DFT results

Task: estimate the PBEsol result for B2 LaIn.
Answer: elastic constant C44 41.00 GPa and Poisson's ratio (Hill average) 0.321